formula  space group  system  theory  remark  formation energy [eV per atom]
monoclinic CoNi  No. 10  -  HSE06  doubtful: it includes the strain energy of another functional's geometry  -0.07
CoO8Cl2  R-3  sheet, 1 layer  LDA  doubtful: it includes the strain energy of another functional's geometry  -0.32
NbVMn2  P4/mmm  -  SevenNet-0 (machine-learned potential)  -  -0.19
orthorhombic AlFe2LaO6  No. 44  -  PBEsol  doubtful  -2.16
orthorhombic NPtZr3  No. 63  -  PET-OMAD-S (machine-learned potential)  -  -1.32
monoclinic O7Sb2Si2  No. 12  -  TPSS  -  -2.09
cubic InNbTi2  No. 225  -  MS-PBEl  doubtful: it includes the strain energy of another functional's geometry  -0.15
Ge4S6SeTe  R3m  -  LDA  doubtful: it includes the strain energy of another functional's geometry  -0.35
orthorhombic C2FeMn5  No. 31  -  PBEsol  -  -0.18
hexagonal ordered Hf0.5Zr0.5N  No. 187  -  PET-MAD-S 1.6 (machine-learned potential)  -  -1.95
Sn4BiTe5  I4/m  -  LDA  doubtful: it includes the strain energy of another functional's geometry  -0.23
Mg2CdHgSe4  Cm  -  MACE-MPA-0 (machine-learned potential)  -  -0.83